First-principles data

r²SCAN on HSE06 geometries run on monoclinic HfO2, nitrogen interstitial, charge 0, spin 1/2, about C1 symmetry, nucleus: O with 3 Hf at 2.04 to 2.10 Å, 3.7 Å from the atom with the most spin (remark: in a test radical the isotropic part was over 25% off the all-electron value) finished: isotropic ¹⁷O hyperfine coupling a = -2.35 MHz, axial ¹⁷O hyperfine coupling b (A∥ = a + 2b) = -1.33 MHz
DD-PBE0 on HSE06 geometries run on alpha-quartz SiO2, phosphorus replacing silicon paired with the hydrogen interstitial, charge +1, spin 1/2, about C1 symmetry, nucleus: O with 1 P at 1.55 Å and 1 Si at 1.69 Å, 1.55 Å from the atom with the most spin (remark: this charge is never the stable one) finished: isotropic ¹⁷O hyperfine coupling a = -23.8 MHz, axial ¹⁷O hyperfine coupling b (A∥ = a + 2b) = -20.5 MHz, quadrupole coupling eQVzz/h of ¹⁷O = -6.74 MHz, net spin on the atom (in its Voronoi cell) = 0.104 electrons